half-Heusler LiPZn, (110) facet; r2SCAN meta-GGA; ionization energy 4.18 eV
Al3MgN5Zr [No. 160]; DD-RSH-CAM with spin-orbit coupling; computed excess of the least direct gap over the band gap by DD-RSH-CAM 0.70 eV
Ca4H12MgNi3 [No. 229], (111) facet, no spin; r2SCAN meta-GGA; surface energy 0.63 J/m2
Ca3La7Ce3N13 [R3], temperature: 300; Boltzmann equation in r2SCAN; mean lattice thermal conductivity at 300 K by the Boltzmann equation in r2SCAN 2.07 W/(m K); lattice thermal conductivity in its worst direction at 300 K by the Boltzmann equation in r2SCAN 2.07 W/(m K); ratio of the best direction's lattice thermal conductivity to the worst's at 300 K by the Boltzmann equation in r2SCAN 1.00; mean width of the phonons, as a share of their frequency, at 300 K by the Boltzmann equation in r2SCAN 5.87 %; share of the lattice thermal conductivity that is tunnelling between modes at 300 K by the Boltzmann equation in r2SCAN 35.25 %
MgSb3Zn2 [No. 14], temperature: 600, bands: hse06, carriers: holes, doping: 19; phonons at Γ and the response to a field (r2SCAN); static permittivity, as AMSET was given it 25.2; polar phonon's effective energy 19 meV
Cr2MgO4 [No. 227], temperature: 600; Boltzmann equation in the hybrid HSE06 (remark: without scattering by spins); mean lattice thermal conductivity at 600 K by the Boltzmann equation in HSE06 24.56 W/(m K); lattice thermal conductivity in its worst direction at 600 K by the Boltzmann equation in HSE06 24.56 W/(m K); ratio of the best direction's lattice thermal conductivity to the worst's at 600 K by the Boltzmann equation in HSE06 1.00
Pt2P2HS2Cl [Pc], (010) surface; r2SCAN meta-GGA; surface energy 0.85 J/m2
NSTa [No. 198], (110) facet; r2SCAN meta-GGA; ionization energy 6.60 eV
AgAl4Ga3S12Tl2 [No. 4]; r2SCAN meta-GGA; volume 23.5 Å³/atom
AcGe2NiSi [No. 107]; DFT (PBEsol); resistivity at 300 K of a square wire 8 nm wide 22.7 μΩ cm
Ca3O5VYb [No. 8]; r2SCAN+U (remark: without spin-orbit coupling); computed band gap 0.28 eV
KO6TaW [No. 143]; r2SCANh; energy of formation -2.61 eV/atom
RhPdAl2 [Fm-3m]; DFT (PBEsol); computed band gap 0.00 eV
C3Si [No. 216]; QSGW; computed band gap 2.83 eV
OTa [No. 221]; r2SCAN meta-GGA; energy of formation -2.16 eV/atom
H16N4NbO12W3 [No. 119], (112) facet; r2SCAN meta-GGA; work function 2.80 eV